1. fully OH-covered Si-face 4H-SiC(0001) surface (one OH on each surface Si), band of the O-H stretch of hydrogen-bonded OH bonded to Si (the 2nd highest in wavenumber of 3 such; one mode per cell) at the reacting site after the step O-H* + Hf(NMe2)4 → O-Hf(NMe2)3* + HNMe2, computational cell 1.0 nm² in area: r2SCAN+rVV10 (remark: an idealized termination; the product may have lower forms; rough for a hydrogen-bonded group) anharmonic frequency (Morse estimate) 3238 cm⁻¹
2. α-cristobalite SiO2(101) with 4.9 single silanols per nm², band of the O-H stretch of weakly hydrogen-bonded OH bonded to Si (one mode per cell) at the reacting site before the step O-HfCl3* + tBuOH → O-HfCl2(OtBu)* + HCl (earlier: HfCl4 binds at O-H and loses Cl as HCl), 1.6 nm² cell: r2SCAN+rVV10 (remark: such values missed their lab check in r2SCAN+rVV10; rough for a hydrogen-bonded group) anharmonic frequency (Morse estimate) 3591 cm⁻¹
3. β-Si$_{3}$N$_{4}$(0001) with 6.0 NH$_{2}$/nm² and 6.0 NH/nm², band of the N-H stretch of weakly hydrogen-bonded NH bonded to two Si (the lower in wavenumber of 2 such; one mode per cell) at the reacting site before the step N-HfCl3* + NH3 → N-HfCl2(NH2)* + HCl (earlier: HfCl4 binds at N-H and loses Cl as HCl), computational cell 1.5 nm² in area: r2SCAN+rVV10 (remark: such values missed their lab check in r2SCAN+rVV10; rough for a hydrogen-bonded group) anharmonic frequency (Morse estimate) 3192 cm⁻¹
4. a-InGaZnO$_{4}$ terminated by OH at an areal density of 6.9 nm⁻², band of the O-H stretch of hydrogen-bonded OH bonded to Si (one mode per cell) at the reacting site after the step O-SiH3* + H2O → O-SiH2(OH)* + H2 (earlier: SiH3(NiPr2) binds at O-H and loses NiPr2 as HNiPr2), computational cell 1.2 nm² in area: r2SCAN+rVV10 (remark: such values missed their lab check in r2SCAN+rVV10; one small patch, and a learned potential made the glass; the product may have lower forms; rough for a hydrogen-bonded group) anharmonic frequency (Morse estimate) 2747 cm⁻¹
5. hydroxylated α-Al2O3(1-102), with 4.1 terminal OH and 4.1 bridging OH per nm², band of the O-H stretch of hydrogen-bonded OH bonded to three Al (the higher in wavenumber of 2 such; one mode per cell) at the reacting site after the step O-H* + HfCl4 → O-HfCl3* + HCl, 1.2 nm² cell: r2SCAN+rVV10 (remark: such values missed their lab check in r2SCAN+rVV10; the product may have lower forms; rough for a hydrogen-bonded group) anharmonic frequency (Morse estimate) 2407 cm⁻¹